First-principles data

At the rev-vdW-DF2 level, an ordered monolayer of the carboxylic acid C12H24O2 (R-COOH → RCOO* + H*, R = undecyl, H* on a surface anion) on unpassivated (110) face of rutile-structured SnO2 (2-molecule cell, 4.66 molecules/nm²) (remark: this kind of calculation missed its lab check; sensitive to the slab's thickness; such changes were mostly too negative; not every molecule is bonded to the surface; protons moved, so the layer isn't quite the equation's product) shows a change in work function on coating (the step in the vacuum level, with no band bending) of -2.08 eV. According to r2SCAN, K on the Al site in cubic NiAl in Pm-3m (element-rich limits at μi = μi(pure element) or where a vacancy formation energy reaches zero, other compounds neglected) (remark: not checked against measurements) has a solution energy (Ni-rich, K from bulk K) of 5.06 eV and a solution energy (Al-rich, K from bulk K) of 6.12 eV. According to r²SCAN with half a core hole, an O atom (of a hydroxyl; neighbours Ga at 1.88 Å (which has 4 O), Zn at 1.98 Å (4 O), Zn at 2.24 Å (5 O); H at 1.003 Å; 1.0 Å from the defect) at interstitial H (charge +1; as a hydroxyl; nearest metals Ga at 2.4 Å, Zn at 2.5 Å, Zn at 2.5 Å, Zn at 2.6 Å and Zn at 2.8 Å) in non-crystalline Ga-Zn oxide of metal composition Ga:Zn = 1:2 (broadened by 1 eV, energy scale aligned to the experimental peak of ZnO) (remark: such values missed their lab check; a learned potential made the glass; includes a lasting rearrangement of the glass) has an onset of the O K-edge absorption (where the cross-section reaches 0.25 Mb) of 534.34 eV, a centroid of the O K-edge absorption (over 528 to 548 eV) of 540.40 eV, a peak energy of the O K-edge absorption (1st of 2 peaks) of 537.1 eV and a peak energy of the O K-edge absorption (2nd of 2 peaks) of 540.9 eV. At the ωB97M-V/SMD//B3LYP-D4 level, HF-mediated Si–N bond cleavage in the Si(NH2)2(OH)-NHSiH3 cluster model of SiN_x in water (extra explicit waters: 4, etchant: 1 M, mechanism: associative) (remark: this method missed its lab check) shows an electronic energy of the reactant complex relative to the separated reactants of -75.4 kJ/mol, an electronic energy of the first transition state relative to the separated reactants (Si-F forms) of -57.7 kJ/mol, an electronic energy of the first intermediate relative to the separated reactants (adduct) of -125.1 kJ/mol, an electronic energy of the second transition state relative to the separated reactants (H transfer) of -59.8 kJ/mol, an electronic energy of the second intermediate relative to the separated reactants (adduct) of -63.3 kJ/mol and an electronic energy of the third transition state relative to the separated reactants (2 H transfers) of -54.8 kJ/mol. According to r²SCAN ΔSCF on r²SCAN+rVV10 geometries, an F atom (bonded to La of the surface; accepting 3 H bonds from O) of reacted F2 (split into 2 × F (on La)) on hydroxylated hexagonal La2O3(0001), with 10.0 OH per nm² (coverage 0.83 per nm²) (remark: not checked against measurements; one of several forms of this termination; the surface is metastable, as it has a lower form; other products may be lower) has an initial-state part of the F 1s shift (relative to F bonded to F in gaseous F2) of -7.18 eV. At the LAK on r²SCAN geometries level, an O atom (bonded to 2 In and 2 Ga at 1.89 to 2.32 Å) in non-crystalline In-Ga oxide of metal composition In:Ga = 3:1 (pristine structure from quench run 6) (remark: such values missed their lab check; a learned potential made the glass; the sign means little, as η is near 1) shows a quadrupole coupling C_Q of ¹⁷O of -2.09 MHz. At the RPBE on rescaled r²SCAN geometries level, a self-supporting film (orientation (0001), thickness 0.23 nm) of hexagonal Ti in P63/mmc (number of atomic layers N = 1) shows a density of states at the Fermi level of 1.60 states/(eV atom). According to PBEsol, a lone W adatom on the Al-alloyed Cu(111) surface, with Al in 25% of top-layer sites (remark: the same calculation in r2SCAN+rVV10 missed its lab check on metal adatoms; functionals disagree on its spin; the added element's arrangement is assumed) has an adsorption energy from the free atom (negative if bound) of -3.994 eV.